DFT results

* the reaction SiCl4* → SiCl3* + Cl* on Si-terminated PtSi(011) (axes b < a < c) precovered with 5.1 Cl per nm², 1.58 nm² cell: optB88-vdW//rev-vdW-DF2 (remark: the same calculation in rev-vdW-DF2 missed its lab check on clean surfaces' barriers; the surface itself rearranges; the layer rearranges into a higher form than its reference, and a lower one may exist; the barrier may be too high, as the path starts above the reactants' lowest state) activation barrier for the back reaction starting from separately adsorbed products 0.77 eV
* H2_ads → 2 H_ads on Ru(10-15) (preadsorbed acac, 2.4 nm⁻²), 1.69 nm² cell, acac: acetylacetonate: optB88-vdW//rev-vdW-DF2 (remark: the same calculation in rev-vdW-DF2 missed its lab check on clean surfaces' barriers) activation barrier for the back reaction starting from separately adsorbed products 0.64 eV, transition-state energy relative to the gas-phase reactant -0.33 eV
* reaction SiH2Cl2* → SiH2Cl* + Cl* on Si-terminated IrSi(011) (axes b < a < c) precovered with 7.6 Si per nm², simulation cell of 1.57 nm² in the surface plane: r2SCAN+rVV10//rev-vdW-DF2 (remark: the same calculation in rev-vdW-DF2 missed its lab check on clean surfaces' barriers; the surface itself rearranges) activation barrier for the back reaction starting from separately adsorbed products 1.63 eV
* HCOOH* → HCOO* + H* on Mo(110) precovered with 5.3 I/nm², simulation cell of 1.12 nm² in the surface plane: RPBE//rev-vdW-DF2 (remark: the layer rearranges into a higher form than its reference, and a lower one may exist; the top lies below the separated reactants or products) activation barrier for the back reaction starting from separately adsorbed products 1.26 eV, ΔΔE_TS (covered − clean, each vs. gas phase) 0.52 eV
* SiH2Cl2* dissociating to SiHCl2* + H* on Co/Si-terminated CoSi(100) at 3.2 Me-amd/nm², 1.56 nm² cell, Me-amd: N,N'-dimethylacetamidinate: RPBE//rev-vdW-DF2 (remark: the layer rearranges into a lower form than its reference; the layer has a lower arrangement that the search missed; only an estimate, as no saddle converged) activation barrier for the back reaction starting from separately adsorbed products 0.49 eV
* the reaction WO2Cl2* + Si* → WO2Cl* + SiCl* on Si-terminated tetragonal WSi2(112) precovered with 12.9 O per nm², 1.24 nm² cell: r2SCAN+rVV10//rev-vdW-DF2 (remark: the same calculation in rev-vdW-DF2 missed its lab check on clean surfaces' barriers; the surface itself rearranges; the layer rearranges into a higher form than its reference, and a lower one may exist; an adsorbed state may be short-lived; the barrier may be far too high, as the path may not begin at the reactant's lowest pose; may include a further rebuilding of the surface; only an estimate, as no saddle converged) activation barrier for the back reaction starting from separately adsorbed products 4.56 eV
* decomposition of surface-bound SiH2Cl2 to surface-bound SiH2Cl and Cl on Si-terminated CoSi2(111) bearing an EtCp precoverage of 3.4 per nm², simulation cell of 1.49 nm² in the surface plane: r2SCAN+rVV10//rev-vdW-DF2 (remark: the same calculation in rev-vdW-DF2 missed its lab check on clean surfaces' barriers; the layer rearranges into a lower form than its reference; the layer has a lower arrangement that the search missed; only an estimate, as no saddle converged) activation barrier for the back reaction starting from separately adsorbed products 1.70 eV
* Si2H6(ads) → 2 SiH3(ads) on NiSi2(111) (Si-terminated) with a preadsorbed Ni coverage of 15.6 nm⁻², simulation cell of 1.15 nm² in the surface plane: RPBE//rev-vdW-DF2 (remark: the surface itself rearranges) activation barrier for the back reaction starting from separately adsorbed products 1.37 eV, transition-state energy relative to the gas-phase reactant -1.08 eV